crystal, system, method, remark, result
2H-WSe2 (P63/mmc) with Te on 1% of the Se sites (3.2×10²⁰ cm⁻³), "bulk layered crystal, periodic array of neutral dopants, at the undoped r2SCAN+rVV10 lattice, no spin-orbit coupling", LAK on r²SCAN+rVV10 geometries, not checked against measurements, "E_C at 0.25 of K→H minus E_CBM (undoped host) 0.260 eV; Δ(E_valley − E_CBM) on doping for the conduction valley at fraction 0.25 from K toward H 0.006 eV; E_v − E_v,K (undoped host) 0.223 eV; Δ(E_VBM − E_K) of the valence valley at K on doping -0.006 eV"
"MoSe2 (2H polytype, P63/mmc) containing 6.7×10²⁰ Sb atoms per cm³ on 2.08% of its Se lattice sites", "bulk layered crystal, periodic array of neutral dopants, at the undoped r2SCAN+rVV10 lattice, no spin-orbit coupling", r²SCAN on r²SCAN+rVV10 geometries, not checked against measurements, "E_C at 0.25 of K→H minus E_CBM (undoped host) 0.179 eV; Δ(E_valley − E_CBM) on doping for the conduction valley at fraction 0.25 from K toward H 0.016 eV; E_v − E_v,K (undoped host) 0.323 eV; Δ(E_VBM − E_K) of the valence valley at K on doping -0.104 eV"
"WS2 (2H polytype, P63/mmc) containing 7.7×10²⁰ Si atoms per cm³ on 2.08% of its S lattice sites", "bulk layered crystal, periodic array of neutral dopants, at the undoped r2SCAN+rVV10 lattice, no spin-orbit coupling", HSE06 on r²SCAN+rVV10 geometries, not checked against measurements, E_C at 0.25 of K→H minus E_CBM (undoped host) 0.122 eV; Δ(E_valley − E_CBM) on doping for the conduction valley at fraction 0.25 from K toward H 0.024 eV
"WS2 (2H polytype, P63/mmc) containing 7.7×10²⁰ Te atoms per cm³ on 2.08% of its S lattice sites", "bulk layered crystal, periodic array of neutral dopants, at the undoped r2SCAN+rVV10 lattice, no spin-orbit coupling", r²SCAN on r²SCAN+rVV10 geometries, not checked against measurements, E_C at 0.25 of K→H minus E_CBM (undoped host) 0.168 eV; Δ(E_valley − E_CBM) on doping for the conduction valley at fraction 0.25 from K toward H 0.053 eV